Simulation summary

When orthorhombic ordered Ga0.5Al0.5P0.5Sb0.5 (P222_1) is calculated with MACE-MPA-0 (machine-learned potential), the Debye temperature from elastic wave velocities is 321.5 K.
We ran r2SCAN+D3(BJ) on BaSrHfTiO6 (Pmm2) and found that its Debye temperature from elastic wave velocities is 533.4 K.